Computed values

trigonal C11H9O10 (P-3), gap: G0W0, wavelength: 589, thickness: 500
functional: r2SCAN with independent particles and G0W0's gap, where absorption reaches 1 per μm
remark: 1.46 eV above the gap
photon energy at which absorption reaches 1 per μm: 9.04 eV

cubic Re3Cs3S4I4 (Fm-3m)
functional: DFT-HSE06
calculated band gap: 3.28 eV

tetragonal IrLaGe (P4/nmm)
functional: r2SCAN+rVV10
density: 10.27 g/cm³
cohesive energy: 6.16 eV/atom
states at Fermi level: 0.457 per eV per atom

KBeP (P4/nmm)
functional: r2SCAN+rVV10
density: 2.28 g/cm³
energy above competing phases: 82 meV/atom
cohesive energy: 3.29 eV/atom

Al-doped 4H-SiC (N_Al = 10^20.7 cm⁻³, T_growth = 2200 °C, anion share = 1)
functional: VASP (PBEsol)
log10 of the holes per cm³: 20.70
acceptor level: 0.160 eV
supersaturation: -0.00406 eV

hexagonal Ta6ZrB14 (P6/m)
functional: DFT-r2SCAN
formation energy: -0.74 eV per atom

cubic HgAu2Zr (Fm-3m), (1 1 0) face
functional: DFT-r2SCAN
surface energy: 1.21 J/m²

orthorhombic ScLaS3 (Pnma)
functional: DFT-HSE06
calculated least direct gap: 2.79 eV

NbOF3 (Cmcm)
functional: r2SCAN+rVV10
formation energy: -3.29 eV per atom

tetragonal ZrGdSb (I4/mmm)
functional: r2SCAN+rVV10
formation energy: -0.95 eV per atom

PKU-5 (Al4B6O15)
functional: NEVPT2
energy of Cr³⁺'s ⁴T2 band: 2.31 eV
energy of Cr³⁺'s ⁴T1(F) band: 3.35 eV

trigonal Rh11Y4Ba2 (P-3m1)
functional: DFT-PBE
density: 8.48 g/cm³
energy above competing phases: 19 meV/atom
cohesive energy: 5.45 eV/atom
states at Fermi level: 0.65 per eV per atom